According to HSE06, Li on Ga's site next to Zr on Ga's site in beta-Ga2O3 (C2/m) (charge 0, spin 1/2, on the Ga site with 4 O at a mean 1.84 Å and the Ga site with 6 O at a mean 2.00 Å, about C1 symmetry, nucleus: Ga with 6 O at 1.92 to 2.07 Å, 2.0 Å from the atom with the most spin) (remark: the sign means little, as η is near 1) has an e²qQ/h for ⁶⁹Ga of 9.08 MHz and an EFG asymmetry parameter η of 0.99.

At the HSE06 on r2SCAN geometries level, an O atom (bonded to 2 Ga and 2 Zn; 2.78 Å from the defect) at interstitial H (charge +1; as a hydroxyl; nearest metals Zn at 2.3 Å, Ga at 2.3 Å, Zn at 2.8 Å, Ga at 2.9 Å and Ga at 3.0 Å) in amorphous mixed oxide of indium, gallium and zinc in the atomic proportions 1:3:2 (remark: such values missed their lab check; a learned potential made the glass; includes a lasting rearrangement of the glass) shows a ¹⁷O QCC (C_Q) of -2.13 MHz.

At the PBEsol on HSE06 geometries level, a pair made of a silicon-on-carbon antisite and a substitutional titanium impurity at the silicon site in 4H-carborundum (4H polytype, charge -1, spin 1/2, on the quasi-cubic site of C and the quasi-cubic site of Si, about Cs symmetry, nucleus: Si with 3 Si at 2.17 Å and 1 Ti at 2.35 Å, part of the defect, 2.35 Å from the atom with the most spin) shows a Voronoi spin population of the atom of 0.012 electrons.

According to r2SCAN+rVV10 on rescaled r2SCAN geometries, carbon at an interstitial site in ruthenia (RuO2) (P42/mnm) (p(CH4) = p(H2) = 1 bar, assuming no compound formation) (remark: not checked against measurements; run without spin, though r2SCAN would give the crystal moments) has a log₁₀ solubility of C (C/host atomic ratio) at 100 °C of -42.6, a log₁₀ solubility of C (C/host atomic ratio) at 400 °C of -21.3 and a log₁₀ solubility of C (C/host atomic ratio) at 800 °C of -11.3.